AgSbS2O8 (R-3) / r²SCAN / elastic constant (C15): -0.8 GPa